Computed values

Compound, System, Theory, Remark, "E_sol (from α-Al2O3 and H2O, releasing m-HfO2) [eV per Al]"
free-standing (111) slab of polar orthorhombic (Pca21) HfO2 with 6 cation layers, "polar axis c, with 1 × (OH⁻ added on the positive face and H⁺ added on the negative face), doped with 1 Al for Hf and 1 interstitial H per 45 Å² cell, dopants in the middle layers", one-shot HSE06 on r²SCAN+rVV10 orbitals and geometries, not checked against measurements, 1.108